Calculated properties

Task: estimate the r2SCAN result for an O atom (bonded to 2 Ga and 2 Zn; 3.75 Å from the defect) at interstitial H (charge +1; as a hydroxyl; nearest metals In at 2.5 Å, In at 2.7 Å, In at 2.7 Å, Zn at 2.7 Å and Ga at 2.7 Å) in InGaZnO4 (amorphous, quench rate = 3 K/ps) (remark: such values missed their lab check; a learned potential made the glass).
Answer: ¹⁷O NMR quadrupolar coupling parameter C_Q -3.06 MHz and ηQ 0.33

Q: What does LAK on r²SCAN geometries give for an O atom (bonded to 3 In; 3.23 Å from the defect) at an O vacancy holding one H (charge -1; as H on metal; the missing O was bonded to 3 In and 1 Ga; nearest metals Ga at 1.7 Å, In at 2.4 Å, In at 2.6 Å, In at 2.9 Å and In at 3.4 Å) in amorphous mixed oxide of indium, gallium and zinc in the atomic proportions 3:1:1 (remark: such values missed their lab check; a learned potential made the glass; it may ionize in a larger cell; metals trap two of the electrons, and in HSE06 such forms are almost never as stable as charge +1; includes a lasting rearrangement of the glass)?
A: The ¹⁷O NMR quadrupolar coupling parameter C_Q is 4.46 MHz.